Calculated properties

NiCoFe3 (P4mm, No. 99); r²SCAN (remark: doubtful: it includes the strain energy of another functional's geometry); E_form: 0.01 eV/atom
Cu3K2Ge5O14 (P-1, No. 2); GGA-PBEsol; E_form: -1.47 eV/atom
Al6Sb5As (P-62m, No. 189); HSE (remark: doubtful: it includes the strain energy of another functional's geometry); E_form: -0.06 eV/atom
Al2MoNbTi (P-1, No. 2); r²SCAN; E_form: -0.28 eV/atom
Lu2Ge2O7 (C2/m, No. 12); r²SCAN; E_form: -2.84 eV/atom
ordered La3Sb0.5As1.5Bi (C2, No. 5); r²SCAN (remark: doubtful: it includes the strain energy of another functional's geometry); E_form: -1.58 eV/atom
TaZr4Hf3N8 (P3m1, No. 156); r²SCAN; E_form: -1.86 eV/atom
A15 Cr3Ge; OFR2 (remark: doubtful: it includes the strain energy of another functional's geometry); E_form: -0.08 eV/atom
ordered RuGe0.5Sn0.5 (P4/mmm, No. 123); rVV10 (remark: doubtful: it includes the strain energy of another functional's geometry); E_form: -0.01 eV/atom
Ta5Te4 (I4/m, No. 87); HSE; E_form: -0.26 eV/atom
A15 Nb3Te; GGA-PBEsol; E_form: -0.26 eV/atom
Hf3Se (Cmcm); r²SCAN; E_form: -0.63 eV/atom
GaNbZr (I4/mmm, No. 139); r2SCAN+SOC (remark: doubtful: it includes the strain energy of another functional's geometry); E_form: -0.52 eV/atom
Sc2S3 (R-3c, No. 167); vdW-DF-cx (remark: doubtful: it includes the strain energy of another functional's geometry); E_form: -2.05 eV/atom [observed: Sc2S3 (Fddd): formation enthalpy -1171.5 kJ/mol (298 K)]
Sn4CoFe3La4N4 (I-42m, No. 121); SOGGA (remark: doubtful: it includes the strain energy of another functional's geometry); E_form: -0.60 eV/atom
V4W3Mn (P4/mmm); r²SCAN; E_form: -0.07 eV/atom